DFT results

Within r2SCAN+rVV10, the Al(111)/w-Al0.67Sc0.33N(0001)/Al(111) capacitor in short circuit (8 cation planes thick, ordered alloy with zigzag chains of the rarer cation, fcc Al strained to fit the film, abrupt single-domain model, with 2/3 N added for each outermost cation at its top interface, polarized away from the top interface) (remark: the same calculation in HSE06 missed its lab check; an electrode reconstructed) is found to have an electron Schottky barrier height with polarization pointing away from the interface of 0.97 eV, an electron injection barrier at the electrode to which the polarization points of 1.05 eV, a depth of the valence-band maximum below the electrode Fermi level (P away from the interface) of 2.32 eV and a p-type Schottky barrier with polarisation pointing towards the interface of 2.23 eV.

gaseous WS⁻ (quartet, anion of: tungsten monosulfide) was studied in ωB97M-V//ωB97X-D3(BJ) (remark: a ground state's spin is unsure), where its electronic energy of the sextet state with respect to the quartet state equals 0.25 eV.

Interstitial H (charge -1; 0.3 Å into the Al0.25Ga0.75N from the interface at the N face (000-1) of GaN; nearest its centre are H at 0.0 Å, Al at 1.8 Å and Ga at 1.8 Å) in a stack of pseudomorphic Al0.25Ga0.75N layer on a GaN(0001) substrate was studied in PBEsol on HSE06 geometries (remark: atoms' shifts narrowly missed their lab check; one small model of the interface; the alloy is an ordered stand-in), where its initial-state shift in the 2p binding energy of one gallium atom caused by the defect centered 2.7 Å away equals -0.33 eV, its defect-induced Ga 2p XPS binding energy shift in the initial-state approximation, averaged over 2 atoms located 3.7 Å from the center of the defect equals -0.45 eV, its initial-state shift in the 2p binding energy of one gallium atom caused by the defect centered 3.8 Å away equals -0.46 eV and its initial-state shift in the 2p binding energy of one aluminum atom caused by the defect centered 3.8 Å away equals -0.43 eV.

The reaction [C5H7O2]* + HfCp(NMe2)3 → NMe2* + [C5H7O2]Hf(C5H5)(NMe2)2* (HfCp(NMe2)3 = (cyclopentadienyl)tris(dimethylamido)hafnium) at a full inhibitor layer of acetylacetone (enol) (bound by Hacac + OH* → C5H7O2* + H2O; 3.3 per nm²) on a-HfO2 with a surface OH coverage of 6.7 per nm² (supercell area 1.19 nm², p_gas = 10 Pa) was studied in transition-state theory on HSE06-D3(BJ)//r2SCAN+rVV10 (remark: not checked against measurements; a higher saddle may lie on the way; from a constrained structure, not a true saddle; one patch of a glass that a learned potential made; with estimated vibrations), where its kB T² d ln k/dT for the reaction from the adsorbed state at 250 °C equals 2.33 eV, its log10 of the first-order rate constant for reaction of the adsorbed species, in s⁻¹, at 250 °C equals -14.4, its log kb (base 10, backward reaction, s⁻¹) at 250 °C equals 1.8 and its log₁₀ of the forward reaction rate per surface site (s⁻¹) at 250 °C, back reaction ignored equals -23.0.